Calculated properties

In at the Σ19 (331)[1-10] symmetric tilt grain boundary in fcc Cu, one solute atom per 1.11 nm² by RPBE (remark: only its sign in r2SCAN was checked against measurements) → ΔW_sep per solute atom (Rice-Wang), solute at the most stable site of either fracture surface, negative for embrittlement -0.67 eV
Au segregated at the Σ5 (210)[001] symmetric tilt grain boundary in bcc Mo, 0.89 nm² per solute atom by DFT-PBEsol (remark: only its sign in r2SCAN was checked against measurements) → ΔW_sep per solute atom (Rice-Wang), solute at the most stable site of either fracture surface, negative for embrittlement -1.26 eV
sigma-5 (210)[001] symmetric tilt grain boundary in fcc Rh with Zr impurity, 0.81 nm² per solute atom by DFT (r2SCAN) (remark: only its sign was checked against measurements; the host has moments that may be an artifact) → ΔW_sep per solute atom (Rice-Wang), solute at the most stable site of either fracture surface, negative for embrittlement 0.14 eV, change in work of separation per unit area (solute at its most stable site on either fracture surface) 0.03 J m-2